Compound  System  Theory  Remark  Result
a-SiO2 (4.1 OH/nm²)  band of the rock of CH3 bonded to N (the lower in wavenumber of 2 such; one mode per cell) at the reacting site after the step (O)2Hf(NEtMe)2* + H2O → (O)2Hf(NEtMe)(OH)* + HNEtMe (earlier: Hf(NEtMe)4 binds at O-H and loses NEtMe as HNEtMe, then the grafted group loses NEtMe as HNEtMe to another O-H), simulation cell of 1.5 nm²  rev-vdW-DF2  not checked against measurements; one small patch, and a learned potential made the glass; the product may have lower forms  I_IR per cell (E ⊥ surface) 0.9 km/mol
aminated monoclinic HfO2(001), with 3.8 bridging NH2 and 3.8 bridging OH per nm²  band of the symmetric N-H stretch of weakly hydrogen-bonded NH2 bonded to two Hf (one mode per cell) at the reacting site after the step N-H* + MoO2Cl2 → N-MoO2Cl* + HCl, 1.1 nm² cell  r2SCAN+rVV10  not checked against measurements; the product may have lower forms  I_IR per cell (E ⊥ surface) 9.6 km/mol
a-InGaZnO4 (6.9 OH/nm²)  band of the Ga-O stretch of O bonded to Ga and Hf (mixed with the Hf-O stretch of O bonded to Ga and Hf; one mode per cell) at the reacting site after the step O-H* + HfCl4 → O-HfCl3* + HCl, simulation cell of 1.2 nm²  PBEsol  not checked against measurements; one small patch, and a learned potential made the glass; the product may have lower forms  I_IR per cell (E ⊥ surface) 0.2 km/mol
Si(100)-(2×1) with 0.5 ML NH2 and 0.5 ML H (one of each on every dimer, NH2 all on one side of the row)  band of the rock of NH2 bonded to Si (2 modes per cell) at the reacting site after the step N-H* + HfCl4 → N-HfCl3* + HCl, simulation cell of 1.2 nm²  PBEsol  not checked against measurements; the product may have lower forms; rough, from few k-points  I_IR per cell (in-plane, x + y) 71 km/mol
β-Si3N4(0001) with OH and NH coverages of 6.0 and 6.0 nm⁻²  band of the antisymmetric Si-N stretch of NH bonded to two Si (mixed with the bend of OH bonded to Si; one mode per cell) at the reacting site after the step O-H* + HfCl4 → O-HfCl3* + HCl, simulation cell of 1.5 nm²  PBEsol  not checked against measurements; the product may have lower forms; rough, from few k-points  I_IR per cell (in-plane, x + y) 330 km/mol
uncovered (110) face of molybdenum  band of the twist of CH2 bonded to C and three Mo (mixed with the twist of CH2 bonded to C and two Mo; one mode per cell) at the reacting site after the step Et* → CH2=CH2* + H* (earlier: Et is adsorbed alone), simulation cell of 1.1 nm²  r2SCAN+rVV10  not checked against measurements; the product may have lower forms  I_IR per cell (E ⊥ surface) 0.9 km/mol